At the a test of r2SCAN+U's magnetic order (no splitting calculated) level, NiP2O6 (space group C2/c) (remark: not an altermagnet) shows a mean AM spin splitting at the HSE06 level of 0.000 eV.

At the r2SCAN level, wolframite-type scandium tantalate shows a K0 of 190 GPa.

At the r2SCAN level, tantalum monoxide (space group Pm-3m) shows a mass density of 13.17 g/cc, an energy relative to the most stable decomposition products of 23 meV per atom, a cohesive energy Ec of 7.56 eV per atom and an electronic density of states at the Fermi level N(EF) of 0.27 per eV per atom.

At the PBEsol level, MnP-type iridium monosilicide shows a mass density of 13.07 g/cc, an energy relative to the most stable decomposition products of -36 meV per atom and an electronic density of states at the Fermi level N(EF) of 0.37 per eV per atom. When it is measured, the density is 13.065 g/cm³ (X-ray).

According to LDA, the Zr₅Al₃N (10-11) surface (space group P6₃/mcm) has a specific surface energy of 2.08 J m⁻².

According to r2SCAN, Mn₂Fe₃Al₃ (space group Cm) has a mass density of 5.71 g/cc, an energy relative to the most stable decomposition products of 59 meV per atom, a cohesive energy Ec of 4.10 eV per atom and an electronic density of states at the Fermi level N(EF) of 0.49 per eV per atom.

According to r2SCAN, the CoPd₇ (116) surface (space group I4/mmm) has a work function φ of 4.95 eV.

According to r2SCAN, ordered V₅Ge₁.₅Si₁.₅ (space group Fmm2) has a mean atomic volume of 13.4 Å^3/atom.